Computed values

AM05 gives Ta$_3$RuCN$_3$ [Pm] a calculated E$_{gap}$ of 0.0 eV. r²SCAN predicts that ZrMnAu$_4$ [C2/m] has a calculated E$_{gap}$ of 0.0 eV. r²SCAN gives BaP$_3$ [C2/m] (+3% (100) biaxial strain, out-of-plane dimension fixed) a calculated E$_{gap}$ of 0.9 eV. evGW0@r²SCAN gives AgZnInSe$_3$ [Cm] a calculated E$_{gap}$ of 0.8 eV. GW (G₀W₀@PBEsol) gives tetragonal scheelite BiVO$_4$ (biaxially strained by -2% in the (001) plane) a calculated E$_{gap}$ of 3.6 eV. HSE predicts that Zn3SnTe4 [I-42m] has a calculated E$_{gap}$ of 0.8 eV. MS-B86bl gives In$_4$Al$_3$Sb$_4$As$_3$ [R3m] (lattice fixed to that of Ga$_4$Al$_3$Sb$_4$As$_3$) (remark: doubtful: the gap is so narrow that the bands may be crossed or inverted) a calculated E$_{gap}$ of 0.0 eV. GGA-PBEsol predicts that CsCu2BiCl6 [R-3] (-3% uniaxial strain along [0001], other dimensions held) has a calculated E$_{gap}$ of 2.1 eV.